Task: estimate the r2SCAN+rVV10, Reuss's bound at 300 K result for the rubidium beryllium phosphide Rb4BeP2 in R-3m, no. 166.
Answer: vdW-corrected r2SCAN Reuss bound on the bulk modulus at T = 300 K 16 GPa

Task: estimate the r2SCAN+rVV10, Reuss's bound at 300 K result for Na2CdSiSe4 in I-42m, no. 121.
Answer: vdW-corrected r2SCAN Reuss bound on the bulk modulus at T = 300 K 28 GPa

Q: What does r2SCAN+rVV10, Reuss's bound at 300 K give for the sodium thallium telluride NaTlTe in P4/nmm, no. 129?
A: The vdW-corrected r2SCAN Reuss bound on the bulk modulus at T = 300 K is 19.7 GPa.

Task: estimate the r2SCAN+rVV10, Reuss's bound at 300 K result for KAgTe in P4/nmm.
Answer: vdW-corrected r2SCAN Reuss bound on the bulk modulus at T = 300 K 24.5 GPa

Q: What does r2SCAN+rVV10, Reuss's bound at 300 K give for PrSbTe in P4/nmm?
A: The vdW-corrected r2SCAN Reuss bound on the bulk modulus at T = 300 K is 60.6 GPa.

Task: estimate the r2SCAN+rVV10, Reuss's bound at 300 K result for K2Te in Fm-3m.
Answer: vdW-corrected r2SCAN Reuss bound on the bulk modulus at T = 300 K 13.8 GPa

Q: What does r2SCAN+rVV10, Reuss's bound at 300 K give for the cesium potassium sodium telluride CsKNa2Te2 in P4mm, no. 99?
A: The vdW-corrected r2SCAN Reuss bound on the bulk modulus at T = 300 K is 16.3 GPa.